When the (110) surface of Al8Si in I4/mmm (ending in 3 Al over 3 Al) is calculated with r2SCAN, the electron work function is 4.36 eV.
When the (0001) surface of LaIr5 in P6/mmm (ending in half a plane of LaIr2 over 3 Ir) is calculated with r2SCAN, the electron work function is 3.78 eV.
We ran r2SCAN on the (331) surface of Pt2Nd2O7 in Fd-3m, #227 (O-terminated, with O and Nd3PtO4 beneath) and found that its electron work function is 5.01 eV.
When the (001) surface of IrBa2O4 in I4/mmm, #139 (O-terminated, with Ba beneath) is calculated with r2SCAN, the electron work function is 1.92 eV.
When the (101) surface of tau-manganese aluminum in P4/mmm, #123 (MnAl-terminated, with MnAl beneath) is calculated with r2SCAN, the electron work function is 4.66 eV.
We ran r2SCAN on the (100) surface of Pt2Ni5 in C2/m, #12 (terminated by a half layer of Ni, with Ni and Ni beneath) and found that its electron work function is 4.52 eV.
When the (211) surface of La4Ge3 in I-43d, #220 (La-terminated, with La and Ge beneath) is calculated with r2SCAN, the electron work function is 2.06 eV.
We ran r2SCAN on the (0001) surface of FeLu6Sb2 in P-62m, #189 (Lu3Fe-terminated, with Lu3Sb2 beneath) and found that its electron work function is 3.06 eV.
When the (011) surface of V3La5O7S6 in Pmmn, #59 (LaOS-terminated, with O beneath) is calculated with r2SCAN, the electron work function is 3.91 eV.
We ran r2SCAN on the (100) surface of Cu3YO4 in Pm-3n, #223 (terminated by a half layer of YCu2, with CuO4 beneath) and found that its electron work function is 3.46 eV.
When the (100) surface of cubic perovskite YbCsF3 in Pm-3m, #221 (terminated by a half layer of CsF, with YbF2 beneath) is calculated with r2SCAN, the electron work function is 1.84 eV.
When the (20-1) surface of Co3Ge4 in C2/m, #12 (Ge-terminated, with Ge and Co beneath) is calculated with r2SCAN, the electron work function is 4.48 eV.
We ran r2SCAN on the (0001) surface of FeCoAl in P3m1 (ending in Al over Co) and found that its electron work function is 4.09 eV.
We ran r2SCAN on the (100) surface of NiW2P3 in C2/m, #12 (terminated by a half layer of Ni, with P beneath) and found that its electron work function is 4.73 eV.
When the (0001) surface of hexagonal Pd2Ge (Pd3Ge-terminated, with Pd3Ge2 beneath) is calculated with r2SCAN, the electron work function is 4.58 eV.
We ran r2SCAN on the (100) surface of In4Zn2Sr3 in C2/m, #12 (Sr-terminated, with In beneath) and found that its electron work function is 2.10 eV.
We ran r2SCAN on the (131) surface of IrMn2 in Cmcm, #63 (IrMn2-terminated, with IrMn2 beneath) and found that its electron work function is 4.73 eV.
When the (100) surface of Ti4CO in I41md, #109 (Ti-terminated, with Ti2CO beneath) is calculated with r2SCAN, the electron work function is 3.57 eV.
When the (001) surface of YPt2Si2 in P4/nmm (ending in Si over 2 Pt) is calculated with r2SCAN, the electron work function is 4.57 eV.
When the (010) surface of W4O14P in P212121, #19 (terminated by W2O4 (out of W3O9), with W3O9 and W2O10P2 beneath) is calculated with r2SCAN, the electron work function is 6.09 eV.
We ran r2SCAN on the (130) surface of CuSc3O in Cmcm, #63 (Cu-terminated, with Sc beneath) and found that its electron work function is 3.29 eV.
When the (110) surface of Heusler GaFeCo2 (GaFeCo2-terminated, with GaFeCo2 beneath) is calculated with r2SCAN, the electron work function is 4.69 eV.
When the (10-11) surface of VCaO3 in R-3c, #167 (CaO-terminated, with O beneath) is calculated with r2SCAN, the electron work function is 2.85 eV.
When the (01-12) surface of Al3Dy in R-3m, #166 (Al-terminated, with Dy beneath) is calculated with r2SCAN, the electron work function is 3.90 eV.
We ran r2SCAN on the (11-2) surface of AlAu4Mg in C2/m, #12 (AlAu4Mg-terminated, with AlAu4Mg beneath) and found that its electron work function is 4.57 eV.
When the (20-1) surface of Ir3Ba2O10 in C2/m, #12 (Ba2O4-terminated, with O beneath) is calculated with r2SCAN, the electron work function is 4.24 eV.
When the (10-1) surface of τ1-Al3Fe3Si2 (FeSi-terminated, with Al beneath) is calculated with r2SCAN, the electron work function is 4.09 eV.
We ran r2SCAN on the (10-11) surface of Zr3ON in R-3, #148 (Zr-terminated, with O beneath) and found that its electron work function is 2.81 eV.
When the (001) surface of Y3Ag2Au in P4/mmm (ending in Y over Au) is calculated with r2SCAN, the electron work function is 3.37 eV.
We ran r2SCAN on the (11-20) surface of Zr6FeGa2 in P-62m (ending in 2 Zr over FeGa2) and found that its electron work function is 3.40 eV.
When the (001) surface of RuSrBa2O6 in I4/m, #87 (O-terminated, with 2 Ba beneath) is calculated with r2SCAN, the electron work function is 3.64 eV.
When the (100) surface of TiMgSc2 in P4/mmm, #123 (terminated by Mg (out of MgTi), with 2 Sc beneath) is calculated with r2SCAN, the electron work function is 3.70 eV.